Calculated properties

- InGaZnO₄ with an amorphous structure, In atom (neighbours O at 2.10, 2.11, 2.13 and 2.33 Å; H at 1.81 Å; nearest metal Ga at 2.91 Å; 1.81 Å from the defect) at interstitial H (charge -1; as H on metal; nearest metals In at 1.8 Å, In at 2.0 Å, Ga at 3.0 Å, Ga at 3.0 Å and In at 3.1 Å): HSE06 on r2SCAN geometries (remark: such values missed their lab check, which had only other elements; a learned potential made the glass; usually not the lowest form at this charge; includes a lasting rearrangement of the glass) quadrupole coupling constant C_Q of ¹¹⁵In -176 MHz, η (EFG) 0.55